Calculated properties

According to HSE06, interstitial H near SiO2 on Si-strained Si0.75Ge0.25(001) (1.0 Å into the Si0.75Ge0.25 from interface 2, bonded to 1 O at charge +1, bonded to 1 Si at charge -1) (remark: one site in one model; its depth differs with its charge) has a net spin magnetic moment in charge state -1 of 0.00 Bohr magnetons, a distance from the H atom to its nearest bonded neighbor, Si, in the -1 charge state of 1.552 angstrom and an IAO charge of the H atom, charge state -1 of -0.21 e.
At the HSE06 level, a Si dangling bond (backed by two Si and one O) near the interface of Al2O3/SiO2 on Si(001) (0.6 Å into the Si from interface 1, the upper (001) face of Si against SiO2) (remark: one site in one model) shows a net spin magnetic moment in charge state 0 of 1 Bohr magnetons, a distance from the Si atom to its nearest bonded neighbor, O, in the 0 charge state of 1.639 angstrom, an IAO charge of the Si atom, charge state 0 of 0.53 e and a maximum Hirshfeld spin moment on a single atom (Si), charge state 0 of 0.57 Bohr magnetons.
At the HSE06 level, W on Ga's site with added H near the interface of amorphous Al2O3 on amorphous InGaZnO4 (0.5 Å into the amorphous InGaZnO4 from interface 1) (remark: one site in one model) shows a net spin magnetic moment in charge state +2 of 0.00 Bohr magnetons.
According to HSE06, V_GaH_2 near the interface of amorphous SiO2 on amorphous InGaZnO4 (2.6 Å into the amorphous InGaZnO4 from interface 1) (remark: one site in one model) has a net spin magnetic moment in charge state +1 of 0.00 Bohr magnetons.
At the HSE06 level, H_i near the Si3N4/Al0.25Ga0.75N interfaces (polar faces of Al0.25Ga0.75N) (1.4 Å into the amorphous Si3N4 from interface 1, the metal face, (0001), of Al0.25Ga0.75N against Si3N4, bonded to 1 N at charge +1, bonded to 1 Si at charge -1) (remark: one site in one model; the H stays a proton, with its electrons on the stack's own atoms) shows a net spin magnetic moment in charge state 0 of 1 Bohr magnetons, a distance from the H atom to its nearest bonded neighbor, N, in the 0 charge state of 1.026 angstrom, an IAO charge of the H atom, charge state 0 of 0.31 e and a maximum Hirshfeld spin moment on a single atom (Ga), charge state 0 of 0.37 Bohr magnetons.
At the HSE06 level, a Si vacancy near the interface of SiO2 on the polar faces of 4H-SiC (model 4) (3.8 Å into the 4H-SiC from interface 2, the C face, (000-1), of 4H-SiC against SiO2, at a site bonded to 4 C) (remark: one site in one model) shows a net spin magnetic moment in charge state -1 of 3 Bohr magnetons, a closest C–C distance across the vacancy at charge -1 of 3.30 angstrom and a maximum Hirshfeld spin moment on a single atom (C), charge state -1 of 0.50 Bohr magnetons.
At the HSE06 level, O vacancy with added H near the amorphous Al2O3/amorphous InGaZn4O7 interface (1.9 Å into the amorphous Al2O3 from interface 1) (remark: one site in one model) shows a net spin magnetic moment in charge state +1 of 0.00 Bohr magnetons, a distance from the H atom to its nearest bonded neighbor, Al, in the +1 charge state of 1.723 angstrom and an IAO charge of the H atom, charge state +1 of -0.28 e.
According to HSE06, interstitial hydrogen near the interface of a pseudomorphic Si0.5Ge0.5 layer on Si(001) (7.4 Å into the Si0.5Ge0.5 from interface 1, bonded to 1 Ge + 1 Si at charge +1, bonded to 1 Si at charge -1) (remark: one site in one model) has a net spin magnetic moment in charge state -1 of 0.00 Bohr magnetons, a distance from the H atom to its nearest bonded neighbor, Si, in the -1 charge state of 1.645 angstrom and an IAO charge of the H atom, charge state -1 of -0.22 e.
According to HSE06, OH at the S site of a free-standing CdI2-type (1T) ZrS2 monolayer (remark: a carrier spreads over the cell; such sites, shapes and spins missed their lab check) has a total spin moment, charge state 0 of 1 Bohr magnetons.
At the HSE06 level, Pt on Mo's site in free-standing monolayer 2H-MoTe2 (remark: the spin is unsure; may be a broken-symmetry spin state; such sites, shapes and spins missed their lab check) shows a total spin moment, charge state +2 of 0.0 Bohr magnetons, a total spin moment, charge state +1 of 1 Bohr magnetons, a total spin moment, charge state 0 of 0.0 Bohr magnetons and a total spin moment, charge state -1 of 1 Bohr magnetons.
At the HSE06 level, a near-interface hydrogen interstitial in HfO2/SiO2/strained Si0.5Ge0.5(001) (lattice-matched in plane to Si) (0.3 Å into the Si0.5Ge0.5 from interface 1, the upper (001) face of Si0.5Ge0.5 against SiO2, bonded to 1 Ge + 1 Si at charge +1, bonded to 1 Si at charge -1) (remark: one site in one model) shows a net spin magnetic moment in charge state 0 of 1 Bohr magnetons, a distance from the H atom to its nearest bonded neighbor, Si, in the 0 charge state of 1.481 angstrom, an IAO charge of the H atom, charge state 0 of -0.15 e and a maximum Hirshfeld spin moment on a single atom (Ge), charge state 0 of 0.43 Bohr magnetons.
According to HSE06, interstitial hydrogen near the interface between amorphous Al2O3 and the underlying amorphous InGa3Zn2O8 (0.6 Å into the amorphous InGa3Zn2O8 from interface 1, bonded to 1 O at charge +1, bonded to 1 Ga + 1 Zn at charge -1) (remark: one site in one model) has a net spin magnetic moment in charge state +1 of 0.00 Bohr magnetons, a distance from the H atom to its nearest bonded neighbor, O, in the +1 charge state of 0.962 angstrom and an IAO charge of the H atom, charge state +1 of 0.38 e.
According to HSE06, a near-interface O vacancy with 2 N substituted for 2 O beside it, for amorphous Al2O3 on amorphous In3GaZn2O8 (0.4 Å into the amorphous In3GaZn2O8 from interface 1) (remark: one site in one model) has a net spin magnetic moment in charge state +1 of 1 Bohr magnetons and a maximum Hirshfeld spin moment on a single atom (N), charge state +1 of 0.80 Bohr magnetons.
According to HSE06, the H-decorated Ge dangling-bond defect (two Ge-Ge back bonds, one Ge-O back bond) close to the Ge(001)-HfO2 interface (0.3 Å into the Ge from interface 2, the lower (001) face of Ge against HfO2) (remark: one site in one model) has a net spin magnetic moment in charge state 0 of 0.00 Bohr magnetons.
According to HSE06, Au substitutional at the Mo site of freestanding single-layer 2H-MoS2 (remark: such sites, shapes and spins missed their lab check) has a total spin moment, charge state +2 of 1 Bohr magnetons, an Au–S bond length to the nearest neighbor (q = +2) of 2.36 angstrom, a Q_B(Au) at q = +2 of 0.26 e, an Au–S bond length to the nearest neighbor (q = +1) of 2.36 angstrom, a Q_B(Au) at q = +1 of 0.28 e and an Au–S bond length to the nearest neighbor (q = 0) of 2.35 angstrom.
According to HSE06, missing N atom near the interface of a Si3N4 film on Si(001) (0.2 Å into the amorphous Si3N4 from interface 2, at a site bonded to 3 Si) (remark: one site in one model) has a net spin magnetic moment in charge state +2 of 1 Bohr magnetons, a closest Si–Si distance across the vacancy at charge +2 of 3.66 angstrom and a maximum Hirshfeld spin moment on a single atom (Si), charge state +2 of 0.52 Bohr magnetons.
At the HSE06 level, nitrogen vacancy near the interface of (1-100)-oriented GaN with SiO2 (1.8 Å into the GaN from interface 2, at a site bonded to 4 Ga) (remark: one site in one model; the defect moves or rebonds away from this site) shows a net spin magnetic moment in charge state +1 of 0.00 Bohr magnetons and a closest Ga–Ga distance across the vacancy at charge +1 of 3.10 angstrom.
According to HSE06, Ni_N defect in a freestanding h-BN monolayer (remark: such sites, shapes and spins missed their lab check) has a total spin moment, charge state +1 of 0.0 Bohr magnetons, a Ni–B bond length to the nearest neighbor (q = +1) of 1.90 angstrom, a Q_B(Ni) at q = +1 of -0.28 e, a total spin moment, charge state 0 of 1 Bohr magnetons, a Ni–B bond length to the nearest neighbor (q = 0) of 1.89 angstrom and a Q_B(Ni) at q = 0 of -0.59 e.
At the HSE06 level, a Ge vacancy near the interface of pseudomorphic Si0.75Ge0.25 on Si(001) (4.9 Å into the Si0.75Ge0.25 from interface 1, at a site bonded to 1 Ge + 3 Si) (remark: one site in one model) shows a net spin magnetic moment in charge state +1 of 1 Bohr magnetons, a minimum Si-Ge distance across the vacancy (q = +1) of 3.05 angstrom and a maximum Hirshfeld spin moment on a single atom (Si), charge state +1 of 0.41 Bohr magnetons.
At the HSE06 level, N2 substituting for Se in freestanding monolayer 2H-MoSe2 (remark: the same atoms are lower as another defect; such sites, shapes and spins missed their lab check) shows a total spin moment, charge state +1 of 1 Bohr magnetons, a total spin moment, charge state 0 of 2 Bohr magnetons and a total spin moment, charge state -1 of 1 Bohr magnetons.
According to HSE06, a Ge dangling bond (backed by two Ge and one O) with P in place of the Ge near the interface of SiO2 on Ge(001) (0.6 Å into the Ge from interface 1) (remark: one site in one model) has a net spin magnetic moment in charge state 0 of 0.00 Bohr magnetons, a distance from the P atom to its nearest bonded neighbor, O, in the 0 charge state of 1.613 angstrom and an IAO charge of the P atom, charge state 0 of 0.48 e.
At the HSE06 level, interstitial H near the interface of SiO2 on Si(110) (2.2 Å into the Si from interface 1, bonded to 2 Si at charge +1, bonded to 1 Si at charge -1) (remark: one site in one model) shows a net spin magnetic moment in charge state -1 of 0.00 Bohr magnetons, a distance from the H atom to its nearest bonded neighbor, Si, in the -1 charge state of 1.725 angstrom and an IAO charge of the H atom, charge state -1 of -0.27 e.
At the HSE06 level, O vacancy with added H near the amorphous HfO2/amorphous In3GaZn2O8 interface (0.0 Å into the amorphous HfO2 from interface 2) (remark: one site in one model) shows a net spin magnetic moment in charge state +1 of 0.00 Bohr magnetons, a distance from the H atom to its nearest bonded neighbor, In, in the +1 charge state of 1.844 angstrom and an IAO charge of the H atom, charge state +1 of -0.26 e.
According to HSE06+D3(BJ), an O vacancy with added 2 H near the interface of amorphous HfO2 on monolayer WSe2 (2.0 Å into the amorphous HfO2 from interface 1) (remark: one site in one model) has a net spin magnetic moment in charge state 0 of 0.00 Bohr magnetons.